[r2SCAN+rVV10] SnF4 (001), ligand transfer F* + BCl3 → Cl* + BFCl2, which hands Cl to a top Sn atom (originally bonded to 6 F; already with 1 Cl in place of as many F), 1.65 nm² cell (remark: the product has a lower form): bond distance of the new Cl–Sn bond in the final state = 2.53 angstrom